Simulation summary

Crystal	System	Theory	Remark	Result
clean TiN(100) surface	reaction MoCl5 → MoCl4* + Cl* at a full inhibitor layer of phenol (bound by phenol → C6H5O* + ½ H2; 5.6 per nm²), less one molecule per cell,, surface cell area 1.78 nm², p = 10 Pa	transition-state theory on r2SCAN+rVV10	not checked against measurements; each molecule is taken to wait as the bound ion; from a constrained structure, not a true saddle; its electronic state is in doubt; the adsorbed precursor is ionized, so this holds only at about one per cell; the top may be a constrained point on the way into the layer; with estimated vibrations	Arrhenius activation energy of the reaction from the adsorbed state (400 °C) 1.52 eV; log10 of the prefactor of the reaction from the adsorbed state in s⁻¹ (400 °C) 11.2; log10 of the rate constant of the reaction from the adsorbed state in s⁻¹ (400 °C) -0.2
OH-covered m-HfO2(-111) (terminal hydroxyls: 2.3 nm⁻², bridging hydroxyls: 2.3 nm⁻²)	reaction Ru(tmm)(CO)3 → Ru(tmm)(CO)2* + CO (Ru(tmm)(CO)3 = tricarbonyl(trimethylenemethane)ruthenium) at a full inhibitor layer of (dimethylamino)trimethylsilane (bound by SiMe3(NMe2) + H* → SiC3H9* + C2H7N; 3.1 per nm²), less one molecule per cell,, 1.31 nm² periodic slab model	r2SCAN+rVV10	not checked against measurements; the reference layer relaxed to a lower form	transition-state energy (relative to the separated reactants) 1.84 eV; activation barrier (from the adsorbed state) 2.50 eV; shift of the transition-state energy by the inhibitor (inhibited less uninhibited surface, each at its best site) 1.30 eV; reaction energy (from the separated reactants to the adsorbed products) 1.66 eV; reaction energy (from the separated reactants to the separated products) 1.67 eV
bare Ru(0001) slab	reaction Ru(EtCp)(dmpd) → C14H19Ru* + H* (by C-H scission; Ru(EtCp)(dmpd) = (2,4-dimethylpentadienyl)(ethylcyclopentadienyl)ruthenium) at a full inhibitor layer of ethanol (bound by EtOH → C2H5O* + ½ H2; 5.7 per nm²), surface cell area 1.57 nm², p = 10 Pa	transition-state theory on optB88-vdW//r2SCAN+rVV10	not checked against measurements; an unconfirmed saddle; assumes that the H is carried off; the inhibitors move aside, over an unknown barrier; with estimated vibrations	log10 of the net rate per site in s⁻¹, ignoring competing reactions (150 °C) -12.5; log10 of the net rate per site in s⁻¹, ignoring competing reactions (250 °C) -10.3; log10 of the net rate per site in s⁻¹, ignoring competing reactions (350 °C) -8.8
bare W(110)	H2O adsorbed on a full inhibitor layer of N,N-dimethylaniline (bound by PhNMe2 → C8H10N* + ½ H2; 2.0 per nm²), 1.48 nm² cell	rev-vdW-DF2//r2SCAN+rVV10	r2SCAN+rVV10 missed its lab check on layers' densities and losses	molecular adsorption energy (negative if bound) -0.23 eV
a-SiO2 (4.1 OH/nm²)	reaction O-H* + SiH2I2 → O-SiH2I* + HI at a full inhibitor layer of (dimethylamino)trimethylsilane (bound by SiMe3(NMe2) + H* → SiC3H9* + C2H7N; 2.8 per nm²), 1.45 nm² periodic slab model	optB88-vdW//r2SCAN+rVV10	not checked against measurements; one patch of a glass that a learned potential made; the slab has a lower form	transition-state energy (relative to the separated reactants) 1.02 eV; activation barrier (from the adsorbed state) 1.59 eV; shift of the transition-state energy by the inhibitor (inhibited less uninhibited surface, each at its best site) 0.88 eV; reaction energy (from the separated reactants to the adsorbed products) -0.51 eV; reaction energy (from the separated reactants to the separated products) -0.19 eV
bare Cu(111)	reaction Ru(EtCp)2 → C14H17Ru* + H* (by C-H scission; Ru(EtCp)2 = bis(ethylcyclopentadienyl)ruthenium) at a full inhibitor layer of p-toluidine (bound by toluidine → C7H8N* + ½ H2; 4.0 per nm²), less one molecule per cell,, 1.48 nm² cell, gas at 10 Pa	transition-state theory on rev-vdW-DF2//r2SCAN+rVV10	not checked against measurements; an unconfirmed saddle; the inhibitors move aside, over an unknown barrier; with estimated vibrations	Arrhenius activation energy of the reaction from the adsorbed state (250 °C) 1.02 eV; log10 of the rate constant of the reaction from the adsorbed state in s⁻¹ (250 °C) 4.1; log10 of the reverse rate constant in s⁻¹ (250 °C) 7.9; log10 of the reaction probability per collision (250 °C) -8.3
model of the native oxide film on cobalt, wurtzite CoO(0001) with bridging OH at a surface density of 5.7 nm⁻²	reaction C4H9O3P* + H* → C4H10 + O3P* at a full inhibitor layer of butylphosphonic acid (bound by BuPO3H2 → PC4H10O3* + H*; 2.8 per nm²), 1.40 nm² periodic slab model	transition-state theory on HSE06-D3(BJ)//r2SCAN+rVV10	r2SCAN+rVV10 missed its lab check on layers' densities and losses; a product that is written as adsorbed lies loose; its electronic state is in doubt; other bonds change too; the loss may only thin the layer	log10 of the net rate per site in s⁻¹, ignoring competing reactions (150 °C) -29.4; log10 of the net rate per site in s⁻¹, ignoring competing reactions (250 °C) -20.2; log10 of the net rate per site in s⁻¹, ignoring competing reactions (350 °C) -14.1; log10 of the net rate per site in s⁻¹, ignoring competing reactions (450 °C) -9.7
a-Al2O3 (7.2 OH/nm²)	Mo(CO)6 adsorbed on a full inhibitor layer of octylphosphonic acid (bound by OctPO3H2 → OctPO3H2*; 4.5 per nm²), less one molecule per cell,, surface cell area 1.11 nm², p = 10 Pa	transition-state theory on optB88-vdW//r2SCAN+rVV10	not checked against measurements; one patch of a glass that a learned potential made; the reference layer relaxed to a lower form; the slab has a lower form; with estimated vibrations	log10 of the equilibrium fractional coverage by the intact molecule, ignoring reactions (250 °C) -5.3
amorphous MoO3 with 4.1 OH per nm² (a model of molybdenum's native oxide), carrying the product of Ru(cymene)(chd) → Ru(cymene)* + chd	H2 adsorbed, surface cell area 1.46 nm², p = 10 Pa	transition-state theory on rev-vdW-DF2//r2SCAN+rVV10	not checked against measurements; includes a rearrangement of the surface; one patch of a glass that a learned potential made; the precursor's own reaction is doubtful	log10 of the equilibrium fractional coverage by the intact molecule, ignoring reactions (250 °C) -8.5